According to r²SCAN, Ni2ZnB (#63) (spin polarisation off) has an average volume per atom of 10 Å3/atom.